Co(CO)3(NO)/CoSi2(110) with mixed Co/Si termination
functional: rev-vdW-DF2
remark: this method missed its lab check; a bond is so stretched that an adsorbate may be little more than its pieces; a ligand is bound by another atom than usual
adsorption energy ΔE_ads (exothermic negative): -2.38 eV
formation energy referenced to solid Co and gas-phase CH4, H2O, NH3 and H2: 6.22 eV

cubic ZnS (F-43m) with a 3.12% I fraction on the S sublattice (8.0×10²⁰ cm⁻³), periodic neutral impurities, r2SCAN lattice of the undoped host, spin-orbit coupling neglected
functional: r2SCAN
remark: not checked against measurements
free-electron-to-donor ratio n/N_D: 1

interstitial H near the interface of Al2O3 on Al0.25Ga0.75N(0001), 5.0 Å into the Al0.25Ga0.75N from interface 2, the N face, (000-1), of Al0.25Ga0.75N against Al2O3, bonded to 1 N at charge +1, bonded to 1 Al + 2 Ga at charge -1
functional: TASK
remark: one site in one model; shallow levels aren't counted
stable charge state at the VBM of Al0.25Ga0.75N: 1 e
stable charge state at the CBM of Al0.25Ga0.75N: -1 e

single Al atom adsorbed on the Ir(111) surface at a biaxial tensile strain of 3%
functional: RPBE
remark: not checked against measurements
activation energy for adatom hopping along the easiest direction: 0.321 eV

As on Ga's site with added H near the interface of Al2O3 on As-terminated In0.5Ga0.5As(001), 5.5 Å deep in In0.5Ga0.5As, interface 1, top As-terminated In0.5Ga0.5As(001)/Al2O3 interface
functional: HISS
remark: one site in one model; the passivant doesn't stay bonded at the defect; not checked against measurements
energy required to remove the H atom to a free neutral atom at fixed defect charge +1: 2.08 eV
hydrogen binding energy referenced to the free atom (Fermi energy at the In0.5Ga0.5As valence-band maximum, positive if favourable): 1.86 eV
H binding energy E_b (free-atom reference, positive if bound, E_F at In0.5Ga0.5As midgap): 2.08 eV

cubic gallium antimonide, Ga-site vacancy, charge -3, atom: Sb with 3 Ga at 2.63 to 2.64 Å, 2.3 Å from the defect
functional: r2SCAN
QTAIM atomic charge of Sb in the ground state: -0.20 e
change in Sb Bader charge relative to the perfect crystal: 0.11 e

Mo(CH2CHCHCH2)3 on NH/Mo(110) at a precoverage of 9.1 NH/nm², 1.75 nm² of surface per periodic cell
functional: optB88-vdW//rev-vdW-DF2
remark: the same calculation in rev-vdW-DF2 missed its lab check on clean surfaces; an adsorbed state may be short-lived; the layer has a lower arrangement that the search missed; the clean surface was searched harder than the layer; it binds differently on the clean surface
ΔΔE_ads vs. clean surface (positive = weaker binding): 4.69 eV

near-interfacial oxygen vacancy in the HfO2/GaAs(110) system, 3.2 Å into amorphous HfO2 from interface 1, the upper GaAs(110) face against HfO2, site bonded to 4 Hf
functional: r2SCAN
remark: one site in one model; shallow levels aren't counted; a lower structure may be missing
stable charge state at the VBM of GaAs: 2 e
stable charge state at the CBM of GaAs: 0.00 e

beta-gallium(III) oxide, pair made of Li incorporated on the Ga sublattice and F incorporated on the O sublattice, charge 0, spin 1/2, on the Ga site with 4 O at a mean 1.84 Å and the O site with 3 Ga at a mean 1.91 Å, about C1 symmetry, nucleus: Ga with 6 O at 1.92 to 2.08 Å, 2.02 Å from the atom with the most spin
functional: DD-PBE0 on HSE06 geometries
remark: the isotropic part lacks core polarization
isotropic hf interaction constant a of ⁶⁹Ga: -54.7 MHz
⁶⁹Ga anisotropic hyperfine parameter b (A∥ = a + 2b): -0.44 MHz

CH3CH2I* dissociation into CH2CH2I* + H* on the Ru(0001) surface at an acac coverage of 2.5 nm⁻², 1.59 nm² cell, acac: acetylacetonate
functional: RPBE//rev-vdW-DF2
remark: not checked against measurements; an adsorbed state may be short-lived
Δ_rE for separately adsorbed species: -0.16 eV

monoclinic ZrO2 (P21/c), Cl on O's site next to Y on Zr's site, charge -1, spin 1/2, on the O site with 3 Zr at a mean 2.09 Å, about C1 symmetry, nucleus: O with 4 Zr at 2.15 to 2.29 Å, 3.76 Å from the atom with the most spin
functional: HSE06
smallest-magnitude principal value of the ¹⁷O hyperfine tensor: 1.53 MHz
intermediate-magnitude principal value of the ¹⁷O hyperfine tensor: 1.70 MHz
¹⁷O A-tensor eigenvalue of largest magnitude: -5.40 MHz
core-polarisation term of the isotropic ¹⁷O HFCC: 1.50 MHz

amorphous oxide with a metal composition of In:Ga:Zn = 3:1:1, 18 non-hydroxyl O atoms (those within 4 Å of the defect) at an O vacancy holding two H (charge +2; as one H on metal and a hydroxyl; the missing O was bonded to 2 In and 1 Ga; nearest metals Ga at 1.7 Å, In at 2.3 Å, In at 2.9 Å, In at 3.3 Å and Zn at 3.4 Å)
functional: r2SCAN
remark: not checked against measurements; a learned potential made the glass; includes a lasting rearrangement of the glass; without the cell's charged background, about 0.2 eV higher per unit of positive charge
average initial-state O 1s core-level binding energy shift relative to the same atoms in the defect-free structure: 0.25 eV

α-aluminum oxide (R-3c, no. 167), pair made of Y incorporated on the Al sublattice and C incorporated on the O sublattice, spin-1 center in the 0 charge state, symmetry close to C1
functional: r²SCAN on HSE06 geometries
spin population summed over all Al atoms: 0.11 electrons
spin population summed over all C atoms: 1.47 electrons
spin population summed over all O atoms: 0.35 electrons
spin population summed over all Y atoms: 0.07 electrons

amorphous InGaZnO4 (cooled at 3 K/ps), O atom (bonded to 1 Ga and 2 Zn; to 1 Ga and 3 Zn without the defect; 2.46 Å from the defect) at an O vacancy (charge 0; the missing O was bonded to 2 In and 2 Zn; nearest metals In at 1.9 Å, In at 1.9 Å, Zn at 2.2 Å, Zn at 2.3 Å and Ga at 3.4 Å)
functional: r2SCAN
remark: not checked against measurements; a learned potential made the glass; with the core hole its sign may differ
initial-state O 1s core-level shift (CLS) from the mean O binding energy in the defect-free film: -0.44 eV
O 1s binding energy shift in the initial-state approximation, relative to the same atom without the defect: 0.17 eV

wurtzite gallium(III) nitride, pair made of a N-site vacancy and Be incorporated on the Ga sublattice, charge +2, Cs symmetry, local vibrational mode: the 2nd highest of 5
functional: RPBE at r²SCAN's lattice
ω_harm: 818 cm⁻¹

ordered AlSb0.125As0.875 (F-43m, no. 216), Cl incorporated on the Sb sublattice, ordered alloy
functional: r²SCAN with HSE06 band edges
remark: a charge may not be stable
ZPL (h⁺ capture at q = +1): 1.26 eV

P63mc 4H-SiC with 1.56% substitution of Si by Mg (7.6×10²⁰ cm⁻³), periodic array of neutral dopants, site beside 4 C (quasi-cubic), at the undoped r2SCAN lattice, site symmetry 3m
functional: r2SCAN
remark: not checked against measurements; another form is close in energy, and other methods may prefer it
⟨d_NN⟩ around Mg: 2.102 angstrom
smallest interatomic separation between Mg and its nearest neighbors (NN): 2.099 angstrom
largest distance from Mg to a nearest neighbor: 2.109 angstrom
displacement Δr of Mg relative to the host lattice site: 0.03 angstrom
total magnetic moment per dopant: 2 μB
mean NN distance d_NN of the replaced atom (undoped host): 1.885 angstrom

zinc blende AlN with Si on 8.33% of the cation sites and C on 8.33% of the anion sites, stress-free, one quasi-random Al44Si4C4N44 cell
functional: r²SCAN+rVV10
remark: not checked against measurements
energy above the wurtzite phase: 34.4 meV per formula unit

wurtzite aluminum nitride, Cl incorporated on the N sublattice, total magnetization (μB): 1 for q = +1, 0 for q = 0, metastable minimum for q = 0
functional: HISS
remark: such values missed their lab check
photoluminescence linewidth at 0 K for recombination of a valence-band hole with the defect in charge state 0: 0.72 eV

ZrC (Fm-3m), Pd on C's site, rich limits set by the pure elements or spontaneous vacancies, ignoring other compounds
functional: optB86b-vdW on r²SCAN geometries
remark: not checked against measurements
dissolution energy of Pd from bulk Pd (Zr-rich): 2.28 eV
dissolution energy of Pd from bulk Pd (C-rich): 3.47 eV

HfZrO4 (Pc), Al on Hf's site next to Si on Hf's site, polar orthorhombic phase, Hf and Zr in alternate (001) planes, charge 0, spin 1/2, about C1 symmetry, nucleus: O with 2 Hf at 2.04 to 2.13 Å and 1 Zr at 2.15 Å, 4.85 Å from the atom with the most spin
functional: DD-PBE0 on HSE06 geometries
remark: a lower, rearranged state exists
¹⁷O hyperfine coupling (A_xx + A_yy + A_zz)/3: -3.42 MHz
A_dip(¹⁷O) (A∥ = A_iso + 2A_dip): -3.01 MHz
C_Q(¹⁷O): 1.37 MHz
net unpaired spin inside the atomic Voronoi polyhedron: 0.017 electrons

c-indium(III) oxide, pair made of N incorporated on the O sublattice and Mo incorporated on the In sublattice, charge +1, spin 1/2, on the In site with 6 O at a mean 2.19 Å, about C1 symmetry, nucleus: In with 6 O at 2.12 to 2.27 Å, 3.37 Å from the atom with the most spin
functional: DD-PBE0 on HSE06 geometries
¹¹⁵In nuclear quadrupole coupling constant: 110 MHz
net unpaired spin inside the atomic Voronoi polyhedron: 0.009 electrons

reaction H2* + Cl* → HCl* + H* on Ru/Si-terminated CsCl-type RuSi(110) precovered with 8.2 Cl per nm², 0.97 nm² of surface per periodic cell
functional: harmonic transition-state theory on r²SCAN+rVV10//rev-vdW-DF2
remark: the same calculation in rev-vdW-DF2 missed its lab check on clean surfaces' barriers; the layer rearranges into a higher form than its reference, and a lower one may exist; the surface itself rearranges; the layer has a lower arrangement that the search missed; the search may have missed a lower arrangement of the layer
common logarithm of the rate constant of the forward reaction in s⁻¹ per site, at 200 °C and unit coverages: 1.8
common logarithm of the rate constant of the forward reaction in s⁻¹ per site, at 300 °C and unit coverages: 3.7
common logarithm of the rate constant of the forward reaction in s⁻¹ per site, at 400 °C and unit coverages: 5.1

bare, unpassivated (001) surface of the monoclinic polymorph of HfO2, F atom (in C5HF6O2; bonded to C; F-C 1.32 Å; one of 2 alike) of reacted hexafluoroacetylacetone (enol) (split into C5HF6O2 (on Hf and O) and H (on O)), 0.95 nm⁻² coverage
functional: r²SCAN+rVV10
remark: the surface is metastable, as it has a lower form; other products may be lower
height above the topmost non-hydrogen atom of the adsorbate-free surface: 2.3 angstrom